Relaxed structures from a DFT study of Ni at the Σ13 (431)[-111] symmetric tilt grain boundary in bcc Mo

They can include metastable forms and reference structures, such as a clean host or a free molecule. Learned potentials proposed many of the starting structures, and made any amorphous part.

A periodic cell (Mo160Ni), relaxed in r2SCAN with the first 24 atoms held:
161
Lattice="10.9146 0 0 -4.5478 9.2756 0 0 0 25.2111" pbc="T T T"
Mo 1.447 1.663 0.618
Mo 4.175 1.663 0.618
Mo 6.904 1.663 0.618
Mo 9.633 1.663 0.618
Mo -2.049 4.208 0.898
Mo 0.68 4.208 0.898
Mo 3.409 4.208 0.898
Mo 6.138 4.208 0.898
Mo -2.865 6.838 1.715
Mo -0.137 6.838 1.715
Mo 2.592 6.838 1.715
Mo 5.321 6.838 1.715
Mo -0.591 2.2 23.496
Mo 2.138 2.2 23.496
Mo 4.866 2.2 23.496
Mo 7.595 2.2 23.496
Mo -4.323 8.845 24.313
Mo -1.594 8.845 24.313
Mo 1.135 8.845 24.313
Mo 3.864 8.845 24.313
Mo -0.827 6.301 24.593
Mo 1.902 6.301 24.593
Mo 4.63 6.301 24.593
Mo 7.359 6.301 24.593
Mo -3.898 9.233 2.316
Mo -1.169 9.233 2.316
Mo 1.56 9.233 2.318
Mo 4.287 9.234 2.317
Mo -0.28 2.502 2.932
Mo 2.45 2.502 2.933
Mo 5.18 2.501 2.933
Mo 7.907 2.502 2.933
Mo -1.137 4.957 3.443
Mo 1.591 4.957 3.443
Mo 4.319 4.956 3.443
Mo 7.046 4.957 3.443
Mo -2.066 7.453 4.143
Mo 0.665 7.453 4.143
Mo 3.392 7.453 4.148
Mo 6.116 7.452 4.143
Mo 1.56 0.681 4.75
Mo 4.292 0.678 4.754
Mo 7.019 0.679 4.757
Mo 9.744 0.68 4.751
Mo 0.632 3.181 5.357
Mo 3.364 3.181 5.358
Mo 6.091 3.179 5.361
Mo 8.817 3.181 5.358
Mo 7.934 5.654 5.95
Mo -0.246 5.659 5.953
Mo 2.479 5.658 5.954
Mo 5.204 5.655 5.955
Mo -3.921 8.157 6.595
Mo -1.177 8.155 6.595
Mo 1.553 8.16 6.604
Mo 4.27 8.16 6.613
Mo -0.263 1.382 7.191
Mo 2.476 1.375 7.185
Mo 5.211 1.373 7.201
Mo 7.935 1.375 7.207
Mo -1.185 3.879 7.811
Mo 1.553 3.877 7.815
Mo 4.274 3.874 7.819
Mo 7.002 3.873 7.818
Mo -2.094 6.352 8.421
Mo 0.648 6.362 8.433
Mo 3.367 6.366 8.439
Mo 6.083 6.354 8.433
Mo -3.057 8.83 8.999
Mo -0.261 8.85 9.061
Mo 2.448 8.868 9.108
Mo 5.152 8.862 9.112
Mo 0.637 2.08 9.598
Mo 3.392 2.057 9.61
Mo 6.117 2.059 9.643
Mo 8.844 2.07 9.638
Mo -0.241 4.597 10.279
Mo 2.474 4.584 10.31
Mo 5.193 4.59 10.291
Mo 7.931 4.594 10.286
Mo -1.259 6.986 10.867
Mo 1.47 7.009 10.884
Mo 4.186 7.007 10.902
Mo 6.897 6.968 10.905
Mo 2.314 0.175 11.254
Mo 5.215 0.334 11.573
Mo 10.587 0.334 11.585
Mo 7.893 0.361 11.642
Mo 1.71 2.84 11.983
Mo -1.007 2.899 11.989
Mo 4.452 2.886 12.019
Mo 7.152 2.909 12.002
Ni 3.163 0.888 13.2
Mo -3.236 7.715 13.211
Mo -0.53 7.678 13.201
Mo 2.186 7.652 13.221
Mo 4.939 7.66 13.22
Mo -2.466 5.14 13.44
Mo 5.742 5.149 13.436
Mo 0.272 5.078 13.46
Mo 2.99 5.115 13.464
Mo 1.071 2.5 14.378
Mo 6.535 2.525 14.379
Mo 9.262 2.491 14.354
Mo 3.873 2.681 14.496
Mo 7.548 0.081 14.949
Mo 4.866 0.084 15.001
Mo 10.281 0.075 14.971
Mo 2.053 0.049 15.125
Mo -1.532 6.802 15.544
Mo 1.185 6.8 15.538
Mo 3.92 6.809 15.547
Mo 6.652 6.801 15.542
Mo -0.687 4.351 16.067
Mo 2.024 4.366 16.098
Mo 4.798 4.391 16.135
Mo 7.512 4.358 16.07
Mo 5.723 1.848 16.822
Mo 8.439 1.841 16.791
Mo 0.236 1.85 16.81
Mo 2.979 1.853 16.838
Mo -3.399 8.595 17.437
Mo -0.634 8.6 17.415
Mo 2.082 8.605 17.404
Mo 4.798 8.607 17.395
Mo -2.465 6.102 17.995
Mo 0.258 6.11 17.996
Mo 2.982 6.114 17.998
Mo 5.717 6.103 17.997
Mo -1.592 3.619 18.591
Mo 1.133 3.62 18.596
Mo 3.869 3.624 18.61
Mo 6.607 3.615 18.601
Mo 2.074 1.096 19.27
Mo 4.808 1.095 19.268
Mo 7.535 1.093 19.267
Mo 10.253 1.097 19.267
Mo -1.594 7.876 19.857
Mo 1.135 7.878 19.856
Mo 3.862 7.878 19.851
Mo 6.59 7.881 19.851
Mo -0.679 5.374 20.451
Mo 2.048 5.375 20.452
Mo 4.779 5.376 20.453
Mo 7.508 5.374 20.452
Mo 0.233 2.866 21.065
Mo 2.962 2.866 21.07
Mo 5.693 2.866 21.068
Mo 8.42 2.866 21.068
Mo 1.163 0.354 21.767
Mo 3.893 0.354 21.766
Mo 6.622 0.354 21.766
Mo 9.35 0.354 21.766
Mo -2.53 7.17 22.279
Mo 0.2 7.169 22.281
Mo 2.928 7.169 22.279
Mo 5.655 7.17 22.281
Mo -1.613 4.613 22.891
Mo 1.114 4.613 22.892
Mo 3.843 4.613 22.892
Mo 6.573 4.613 22.891

A periodic cell (Mo159Ni), relaxed in r2SCAN with the first 24 atoms held:
160
Lattice="10.9146 0 0 -4.5478 9.2756 0 0 0 25.2111" pbc="T T T"
Mo 1.447 1.663 0.618
Mo 4.175 1.663 0.618
Mo 6.904 1.663 0.618
Mo 9.633 1.663 0.618
Mo -2.049 4.208 0.898
Mo 0.68 4.208 0.898
Mo 3.409 4.208 0.898
Mo 6.138 4.208 0.898
Mo -2.865 6.838 1.715
Mo -0.137 6.838 1.715
Mo 2.592 6.838 1.715
Mo 5.321 6.838 1.715
Mo -0.591 2.2 23.496
Mo 2.138 2.2 23.496
Mo 4.866 2.2 23.496
Mo 7.595 2.2 23.496
Mo -4.323 8.845 24.313
Mo -1.594 8.845 24.313
Mo 1.135 8.845 24.313
Mo 3.864 8.845 24.313
Mo -0.827 6.301 24.593
Mo 1.902 6.301 24.593
Mo 4.63 6.301 24.593
Mo 7.359 6.301 24.593
Mo -3.898 9.246 2.336
Mo -1.169 9.246 2.337
Mo 1.558 9.246 2.337
Mo 4.288 9.246 2.337
Mo -0.272 2.52 2.948
Mo 5.185 2.522 2.949
Mo 7.913 2.521 2.948
Mo 2.457 2.521 2.95
Mo -1.129 4.978 3.462
Mo 1.6 4.979 3.463
Mo 4.327 4.979 3.463
Mo 7.056 4.978 3.463
Mo -2.061 7.482 4.168
Mo 0.666 7.482 4.168
Mo 3.395 7.483 4.167
Mo 6.124 7.481 4.165
Mo 1.572 0.713 4.784
Mo 4.298 0.713 4.787
Mo 7.022 0.714 4.787
Mo 9.756 0.713 4.783
Mo 0.65 3.218 5.39
Mo 3.375 3.215 5.391
Mo 6.1 3.215 5.391
Mo 8.831 3.215 5.387
Mo -0.235 5.702 5.981
Mo 2.494 5.703 5.986
Mo 5.221 5.702 5.984
Mo 7.951 5.702 5.981
Mo -3.896 8.213 6.648
Mo -1.171 8.216 6.65
Mo 1.555 8.215 6.649
Mo 4.287 8.213 6.646
Mo -0.235 1.422 7.229
Mo 7.946 1.426 7.243
Mo 2.492 1.43 7.252
Mo 5.207 1.433 7.264
Mo -1.159 3.925 7.842
Mo 1.573 3.929 7.858
Mo 4.29 3.933 7.864
Mo 7.022 3.931 7.851
Mo -2.065 6.427 8.465
Mo 0.661 6.43 8.462
Mo 3.383 6.436 8.463
Mo 6.111 6.43 8.46
Mo -3.002 8.942 9.162
Mo -0.273 8.942 9.174
Mo 2.456 8.94 9.159
Mo 5.187 8.937 9.151
Mo 0.67 2.121 9.686
Mo 3.362 2.14 9.742
Mo 6.132 2.127 9.69
Mo 8.87 2.116 9.665
Mo -0.209 4.646 10.3
Mo 2.484 4.667 10.346
Mo 5.198 4.67 10.315
Mo 7.951 4.667 10.288
Mo -1.247 7.069 10.89
Mo 1.483 7.062 10.907
Mo 4.22 7.092 10.899
Mo 6.933 7.082 10.895
Mo 2.475 0.415 11.749
Mo 5.189 0.422 11.71
Mo 7.927 0.429 11.704
Mo -0.221 0.461 11.717
Ni 1.681 2.912 11.925
Mo -1.034 2.978 11.972
Mo 4.416 2.978 12.018
Mo 7.168 2.966 11.997
Mo -3.253 7.616 13.217
Mo -0.53 7.599 13.211
Mo 2.196 7.634 13.219
Mo 4.933 7.635 13.22
Mo 3.02 5.117 13.261
Mo 0.293 5.016 13.396
Mo -2.482 5.066 13.496
Mo 5.725 5.091 13.494
Mo 1.082 2.446 14.236
Mo 3.771 2.428 14.324
Mo 6.5 2.439 14.315
Mo 9.272 2.442 14.307
Mo 2.076 0.044 14.917
Mo 4.807 0.02 14.927
Mo 7.543 0.038 14.934
Mo 10.278 0.04 14.931
Mo -1.534 6.74 15.522
Mo 1.197 6.728 15.509
Mo 3.909 6.748 15.529
Mo 6.641 6.762 15.541
Mo -0.68 4.284 16.035
Mo 2.035 4.28 16.014
Mo 4.757 4.304 16.031
Mo 7.501 4.295 16.049
Mo 2.965 1.794 16.748
Mo 0.244 1.79 16.751
Mo 5.692 1.794 16.753
Mo 8.425 1.793 16.75
Mo -3.391 8.562 17.369
Mo -0.662 8.559 17.359
Mo 2.064 8.562 17.366
Mo 4.792 8.566 17.371
Mo -2.47 6.059 17.966
Mo 0.26 6.054 17.96
Mo 2.981 6.056 17.962
Mo 5.71 6.061 17.965
Mo -1.593 3.573 18.559
Mo 1.136 3.572 18.555
Mo 3.861 3.574 18.557
Mo 6.589 3.573 18.558
Mo 2.067 1.06 19.233
Mo 4.794 1.059 19.233
Mo 7.523 1.061 19.235
Mo 10.253 1.064 19.228
Mo -1.6 7.847 19.823
Mo 1.125 7.848 19.821
Mo 3.855 7.848 19.822
Mo 6.583 7.849 19.823
Mo -0.68 5.344 20.423
Mo 2.047 5.345 20.424
Mo 4.774 5.346 20.426
Mo 7.504 5.346 20.425
Mo 0.231 2.842 21.045
Mo 2.959 2.844 21.042
Mo 5.687 2.844 21.044
Mo 8.417 2.843 21.044
Mo 1.161 0.339 21.747
Mo 3.889 0.338 21.75
Mo 6.617 0.339 21.749
Mo 9.346 0.339 21.75
Mo -2.532 7.155 22.261
Mo 0.197 7.155 22.261
Mo 2.924 7.157 22.262
Mo 5.653 7.156 22.262
Mo -1.615 4.608 22.875
Mo 1.115 4.606 22.875
Mo 3.843 4.607 22.876
Mo 6.572 4.607 22.876

A periodic cell (Mo159Ni), relaxed in r2SCAN with the first 24 atoms held:
160
Lattice="10.9146 0 0 -4.5478 9.2756 0 0 0 25.2111" pbc="T T T"
Mo 1.447 1.663 0.618
Mo 4.175 1.663 0.618
Mo 6.904 1.663 0.618
Mo 9.633 1.663 0.618
Mo -2.049 4.208 0.898
Mo 0.68 4.208 0.898
Mo 3.409 4.208 0.898
Mo 6.138 4.208 0.898
Mo -2.865 6.838 1.715
Mo -0.137 6.838 1.715
Mo 2.592 6.838 1.715
Mo 5.321 6.838 1.715
Mo -0.591 2.2 23.496
Mo 2.138 2.2 23.496
Mo 4.866 2.2 23.496
Mo 7.595 2.2 23.496
Mo -4.323 8.845 24.313
Mo -1.594 8.845 24.313
Mo 1.135 8.845 24.313
Mo 3.864 8.845 24.313
Mo -0.827 6.301 24.593
Mo 1.902 6.301 24.593
Mo 4.63 6.301 24.593
Mo 7.359 6.301 24.593
Mo -3.889 9.251 2.335
Mo -1.16 9.251 2.336
Mo 1.568 9.252 2.336
Mo 4.296 9.252 2.336
Mo -0.257 2.53 2.946
Mo 2.472 2.531 2.949
Mo 5.2 2.531 2.949
Mo 7.928 2.533 2.947
Mo -1.112 4.991 3.462
Mo 1.617 4.992 3.466
Mo 4.345 4.991 3.463
Mo 7.072 4.991 3.465
Mo -2.044 7.5 4.166
Mo 0.685 7.499 4.166
Mo 3.414 7.499 4.166
Mo 6.14 7.498 4.165
Mo 1.595 0.734 4.784
Mo 4.325 0.732 4.787
Mo 7.053 0.733 4.786
Mo 9.783 0.736 4.785
Mo 0.68 3.238 5.392
Mo 3.403 3.237 5.393
Mo 6.129 3.24 5.391
Mo 8.864 3.241 5.384
Mo -0.204 5.728 5.971
Mo 2.528 5.725 5.976
Mo 5.246 5.73 5.989
Mo 7.981 5.73 5.976
Mo -3.864 8.247 6.647
Mo -1.138 8.249 6.644
Mo 1.596 8.248 6.648
Mo 4.322 8.246 6.647
Mo -0.192 1.466 7.245
Mo 7.994 1.466 7.241
Mo 2.545 1.457 7.259
Mo 5.264 1.455 7.253
Mo -1.11 3.967 7.85
Mo 7.077 3.964 7.842
Mo 1.623 3.972 7.868
Mo 4.336 3.967 7.868
Mo 0.686 6.457 8.412
Mo -2.023 6.476 8.452
Mo 3.401 6.494 8.464
Mo 6.152 6.475 8.453
Mo -2.956 8.983 9.16
Mo -0.194 8.951 9.188
Mo 2.525 9.008 9.184
Mo 5.237 8.997 9.161
Mo 3.478 2.134 9.698
Mo 6.208 2.146 9.682
Mo 0.755 2.18 9.69
Mo 8.947 2.18 9.684
Mo 5.272 4.71 10.274
Mo 8.011 4.721 10.275
Mo -0.144 4.784 10.313
Mo 2.556 4.791 10.355
Ni 1.452 7.268 10.676
Mo -1.243 7.139 10.866
Mo 4.209 7.121 10.865
Mo 6.956 7.128 10.877
Mo -0.18 0.468 11.749
Mo 2.547 0.45 11.764
Mo 8.011 0.495 11.779
Mo 5.311 0.451 11.884
Mo -0.969 3.022 11.988
Mo 1.761 3.022 11.991
Mo 4.481 2.997 11.99
Mo 7.207 3.019 11.982
Mo 2.099 7.376 13.071
Mo -0.593 7.501 13.221
Mo 4.846 7.534 13.191
Mo -3.307 7.55 13.215
Mo 8.36 5.003 13.548
Mo 0.163 4.961 13.59
Mo 2.923 4.969 13.581
Mo 5.651 5.005 13.551
Mo 1.023 2.369 14.307
Mo 3.757 2.372 14.307
Mo 6.477 2.367 14.288
Mo 9.198 2.361 14.291
Mo 2.894 9.198 14.818
Mo -2.519 9.247 14.915
Mo 0.202 9.228 14.882
Mo 5.648 9.244 14.894
Mo 1.143 6.7 15.52
Mo 3.847 6.711 15.529
Mo 6.579 6.711 15.545
Mo -1.603 6.709 15.554
Mo -0.733 4.235 16.068
Mo 2.001 4.234 16.085
Mo 4.736 4.239 16.069
Mo 7.457 4.24 16.062
Mo 0.189 1.737 16.748
Mo 5.659 1.729 16.739
Mo 8.373 1.734 16.737
Mo 2.927 1.736 16.752
Mo 2.016 8.518 17.345
Mo 4.734 8.527 17.35
Mo -3.445 8.525 17.368
Mo -0.707 8.517 17.366
Mo -2.515 6.017 17.976
Mo 0.215 6.019 17.976
Mo 2.943 6.021 17.972
Mo 5.67 6.022 17.973
Mo -1.631 3.529 18.568
Mo 1.099 3.532 18.571
Mo 3.833 3.531 18.571
Mo 6.558 3.53 18.568
Mo 2.035 1.027 19.234
Mo 4.766 1.026 19.232
Mo 7.491 1.026 19.229
Mo 10.217 1.027 19.233
Mo -1.632 7.822 19.826
Mo 1.099 7.823 19.823
Mo 3.825 7.824 19.822
Mo 6.551 7.823 19.823
Mo -0.706 5.322 20.431
Mo 2.023 5.323 20.431
Mo 4.75 5.321 20.43
Mo 7.479 5.322 20.431
Mo 0.213 2.822 21.047
Mo 2.942 2.821 21.047
Mo 5.672 2.821 21.047
Mo 8.399 2.822 21.045
Mo 1.143 0.323 21.753
Mo 3.872 0.322 21.753
Mo 6.6 0.323 21.751
Mo 9.328 0.323 21.752
Mo -2.548 7.143 22.262
Mo 0.181 7.142 22.262
Mo 2.91 7.142 22.262
Mo 5.638 7.143 22.263
Mo -1.623 4.599 22.879
Mo 1.107 4.599 22.879
Mo 3.836 4.6 22.878
Mo 6.564 4.599 22.877

A periodic cell (Mo159Ni), relaxed in r2SCAN with the first 24 atoms held:
160
Lattice="10.9146 0 0 -4.5478 9.2756 0 0 0 25.2111" pbc="T T T"
Mo 1.447 1.663 0.618
Mo 4.175 1.663 0.618
Mo 6.904 1.663 0.618
Mo 9.633 1.663 0.618
Mo -2.049 4.208 0.898
Mo 0.68 4.208 0.898
Mo 3.409 4.208 0.898
Mo 6.138 4.208 0.898
Mo -2.865 6.838 1.715
Mo -0.137 6.838 1.715
Mo 2.592 6.838 1.715
Mo 5.321 6.838 1.715
Mo -0.591 2.2 23.496
Mo 2.138 2.2 23.496
Mo 4.866 2.2 23.496
Mo 7.595 2.2 23.496
Mo -4.323 8.845 24.313
Mo -1.594 8.845 24.313
Mo 1.135 8.845 24.313
Mo 3.864 8.845 24.313
Mo -0.827 6.301 24.593
Mo 1.902 6.301 24.593
Mo 4.63 6.301 24.593
Mo 7.359 6.301 24.593
Mo -3.89 9.243 2.333
Mo -1.163 9.244 2.335
Mo 1.567 9.244 2.335
Mo 4.294 9.246 2.334
Mo -0.261 2.517 2.944
Mo 2.467 2.518 2.948
Mo 5.196 2.518 2.947
Mo 7.922 2.519 2.947
Mo -1.117 4.976 3.458
Mo 1.611 4.979 3.463
Mo 4.34 4.977 3.459
Mo 7.069 4.978 3.46
Mo -2.047 7.481 4.167
Mo 0.679 7.481 4.165
Mo 3.409 7.481 4.165
Mo 6.137 7.481 4.164
Mo 1.59 0.709 4.786
Mo 4.316 0.709 4.783
Mo 7.044 0.709 4.785
Mo 9.774 0.711 4.78
Mo 0.669 3.212 5.38
Mo 3.395 3.212 5.385
Mo 6.116 3.213 5.393
Mo 8.855 3.213 5.381
Mo -0.212 5.701 5.979
Mo 2.516 5.7 5.973
Mo 5.244 5.698 5.975
Mo 7.973 5.702 5.972
Mo -3.874 8.212 6.644
Mo 1.58 8.213 6.648
Mo 4.312 8.215 6.641
Mo -1.138 8.207 6.656
Mo -0.209 1.42 7.24
Mo 2.524 1.423 7.242
Mo 5.248 1.423 7.249
Mo 7.977 1.417 7.242
Mo -1.131 3.923 7.83
Mo 1.593 3.923 7.845
Mo 7.065 3.922 7.83
Mo 4.299 3.936 7.864
Mo 6.14 6.432 8.449
Mo 3.419 6.451 8.437
Mo -2.04 6.433 8.456
Mo 0.713 6.406 8.462
Mo -2.978 8.942 9.162
Mo -0.237 8.924 9.177
Mo 2.479 8.916 9.185
Mo 5.215 8.933 9.168
Mo 0.73 2.138 9.659
Mo 3.445 2.12 9.682
Mo 6.176 2.119 9.672
Mo 8.906 2.116 9.67
Ni 2.654 4.702 10.204
Mo 5.298 4.666 10.238
Mo -0.19 4.677 10.27
Mo 7.994 4.675 10.274
Mo 1.453 6.984 10.912
Mo 4.181 6.988 10.891
Mo -1.247 7.095 10.893
Mo 6.942 7.075 10.896
Mo 7.949 0.42 11.715
Mo -0.221 0.451 11.73
Mo 5.233 0.47 11.747
Mo 2.487 0.493 11.755
Mo 1.725 3.07 11.948
Mo -0.99 2.993 11.978
Mo 4.429 3.037 11.958
Mo 7.189 2.991 11.98
Mo -3.294 7.61 13.222
Mo -0.573 7.615 13.222
Mo 2.149 7.601 13.202
Mo 4.89 7.609 13.21
Mo 0.187 5.071 13.519
Mo 2.932 5.063 13.508
Mo 5.665 5.077 13.496
Mo 8.382 5.061 13.507
Mo 1.043 2.431 14.255
Mo 3.756 2.434 14.292
Mo 6.473 2.435 14.298
Mo 9.216 2.434 14.307
Mo 2.045 0.033 14.928
Mo 4.775 0.03 14.926
Mo 7.501 0.028 14.922
Mo 10.23 0.032 14.923
Mo -1.58 6.757 15.548
Mo 1.147 6.754 15.541
Mo 3.874 6.752 15.531
Mo 6.605 6.757 15.542
Mo 2.008 4.294 16.05
Mo -0.716 4.286 16.052
Mo 4.737 4.293 16.05
Mo 7.465 4.295 16.05
Mo 2.933 1.793 16.746
Mo 0.209 1.791 16.756
Mo 5.667 1.79 16.755
Mo 8.392 1.789 16.753
Mo -3.424 8.566 17.375
Mo -0.694 8.564 17.374
Mo 2.036 8.563 17.37
Mo 4.761 8.565 17.373
Mo -2.499 6.059 17.975
Mo 0.23 6.059 17.977
Mo 2.957 6.059 17.975
Mo 5.684 6.061 17.973
Mo -1.619 3.572 18.566
Mo 1.113 3.571 18.566
Mo 3.839 3.572 18.566
Mo 6.568 3.572 18.567
Mo 2.047 1.06 19.237
Mo 4.774 1.062 19.235
Mo 7.503 1.061 19.237
Mo 10.232 1.062 19.233
Mo -1.621 7.85 19.83
Mo 1.108 7.85 19.829
Mo 6.565 7.849 19.828
Mo 3.837 7.85 19.829
Mo -0.698 5.346 20.431
Mo 2.03 5.346 20.431
Mo 4.759 5.345 20.43
Mo 7.488 5.346 20.431
Mo 0.218 2.842 21.046
Mo 2.947 2.843 21.047
Mo 5.676 2.843 21.047
Mo 8.406 2.843 21.046
Mo 1.148 0.339 21.752
Mo 3.878 0.339 21.754
Mo 6.606 0.339 21.753
Mo 9.335 0.338 21.754
Mo -2.542 7.156 22.265
Mo 0.187 7.156 22.265
Mo 2.915 7.155 22.265
Mo 5.644 7.156 22.265
Mo -1.62 4.607 22.879
Mo 1.108 4.606 22.878
Mo 3.837 4.607 22.878
Mo 6.565 4.607 22.878

A periodic cell (Mo159Ni), relaxed in r2SCAN with the first 24 atoms held:
160
Lattice="10.9146 0 0 -4.5478 9.2756 0 0 0 25.2111" pbc="T T T"
Mo 1.447 1.663 0.618
Mo 4.175 1.663 0.618
Mo 6.904 1.663 0.618
Mo 9.633 1.663 0.618
Mo -2.049 4.208 0.898
Mo 0.68 4.208 0.898
Mo 3.409 4.208 0.898
Mo 6.138 4.208 0.898
Mo -2.865 6.838 1.715
Mo -0.137 6.838 1.715
Mo 2.592 6.838 1.715
Mo 5.321 6.838 1.715
Mo -0.591 2.2 23.496
Mo 2.138 2.2 23.496
Mo 4.866 2.2 23.496
Mo 7.595 2.2 23.496
Mo -4.323 8.845 24.313
Mo -1.594 8.845 24.313
Mo 1.135 8.845 24.313
Mo 3.864 8.845 24.313
Mo -0.827 6.301 24.593
Mo 1.902 6.301 24.593
Mo 4.63 6.301 24.593
Mo 7.359 6.301 24.593
Mo -3.894 9.244 2.333
Mo -1.165 9.244 2.335
Mo 1.559 9.246 2.337
Mo 4.29 9.244 2.336
Mo -0.265 2.519 2.947
Mo 2.463 2.518 2.947
Mo 5.19 2.517 2.947
Mo 7.919 2.519 2.946
Mo -1.123 4.978 3.459
Mo 1.605 4.977 3.463
Mo 4.334 4.977 3.461
Mo 7.062 4.977 3.46
Mo -2.056 7.48 4.164
Mo 0.674 7.479 4.166
Mo 3.402 7.481 4.164
Mo 6.134 7.48 4.168
Mo 1.58 0.71 4.782
Mo 4.294 0.714 4.797
Mo 7.035 0.71 4.781
Mo 9.761 0.706 4.77
Mo 0.658 3.209 5.384
Mo 3.384 3.211 5.385
Mo 6.112 3.211 5.383
Mo 8.843 3.21 5.381
Mo -0.224 5.699 5.974
Mo 2.507 5.698 5.974
Mo 5.232 5.696 5.975
Mo 7.971 5.692 5.981
Mo -3.887 8.213 6.644
Mo -1.16 8.212 6.643
Mo 1.571 8.207 6.642
Mo 4.301 8.208 6.639
Mo -0.226 1.415 7.221
Mo 5.234 1.422 7.239
Mo 7.968 1.419 7.233
Mo 2.465 1.435 7.291
Mo 1.589 3.932 7.833
Mo 4.312 3.921 7.839
Mo 7.044 3.924 7.833
Mo -1.112 3.895 7.857
Mo -2.051 6.423 8.447
Mo 0.674 6.429 8.447
Mo 6.135 6.43 8.449
Mo 3.416 6.44 8.454
Mo -0.26 8.931 9.149
Mo -2.98 8.927 9.166
Mo 2.478 8.93 9.151
Mo 5.238 8.968 9.168
Ni 0.631 2.076 9.639
Mo 3.428 2.115 9.679
Mo 6.16 2.111 9.66
Mo 8.888 2.109 9.655
Mo 2.499 4.649 10.266
Mo -0.193 4.677 10.265
Mo 5.247 4.656 10.278
Mo 7.982 4.656 10.27
Mo -1.241 7.071 10.897
Mo 1.486 7.073 10.89
Mo 4.21 7.057 10.894
Mo 6.951 7.052 10.882
Mo 2.448 0.409 11.64
Mo 5.225 0.415 11.695
Mo 7.951 0.421 11.707
Mo 10.681 0.413 11.731
Mo -0.951 2.933 11.919
Mo 1.741 2.948 11.963
Mo 4.455 2.955 11.988
Mo 7.19 2.96 11.977
Mo -3.275 7.601 13.211
Mo -0.545 7.621 13.218
Mo 2.184 7.607 13.22
Mo 4.906 7.586 13.223
Mo 8.421 5.048 13.476
Mo 0.229 5.062 13.477
Mo 2.945 5.052 13.491
Mo 5.68 5.054 13.496
Mo 1.045 2.438 14.288
Mo 3.764 2.438 14.317
Mo 6.505 2.432 14.312
Mo 9.235 2.434 14.284
Mo 2.063 0.03 14.92
Mo 4.797 0.031 14.935
Mo 7.527 0.027 14.929
Mo 10.252 0.031 14.911
Mo -1.56 6.749 15.536
Mo 6.628 6.748 15.537
Mo 1.167 6.751 15.537
Mo 3.896 6.751 15.543
Mo -0.702 4.29 16.041
Mo 7.486 4.29 16.047
Mo 2.021 4.295 16.051
Mo 4.753 4.293 16.052
Mo 0.221 1.788 16.754
Mo 2.951 1.792 16.757
Mo 5.683 1.791 16.758
Mo 8.415 1.79 16.751
Mo -3.408 8.564 17.366
Mo -0.68 8.563 17.372
Mo 2.05 8.563 17.375
Mo 4.78 8.561 17.371
Mo -2.484 6.058 17.973
Mo 0.242 6.058 17.974
Mo 2.97 6.059 17.975
Mo 5.702 6.059 17.974
Mo -1.606 3.572 18.565
Mo 1.122 3.572 18.565
Mo 3.851 3.572 18.567
Mo 6.581 3.572 18.566
Mo 2.056 1.06 19.237
Mo 4.785 1.06 19.238
Mo 7.515 1.06 19.236
Mo 10.243 1.06 19.235
Mo -1.612 7.849 19.827
Mo 1.117 7.849 19.829
Mo 3.847 7.85 19.828
Mo 6.575 7.849 19.828
Mo -0.69 5.345 20.43
Mo 2.039 5.346 20.43
Mo 4.767 5.345 20.43
Mo 7.497 5.345 20.43
Mo 0.225 2.842 21.046
Mo 2.953 2.842 21.047
Mo 5.683 2.843 21.047
Mo 8.412 2.842 21.046
Mo 1.155 0.339 21.751
Mo 3.883 0.338 21.752
Mo 6.613 0.339 21.753
Mo 9.341 0.338 21.752
Mo -2.537 7.156 22.265
Mo 0.192 7.156 22.265
Mo 2.92 7.156 22.265
Mo 5.649 7.156 22.264
Mo -1.617 4.606 22.878
Mo 1.111 4.606 22.879
Mo 3.84 4.606 22.878
Mo 6.569 4.606 22.878
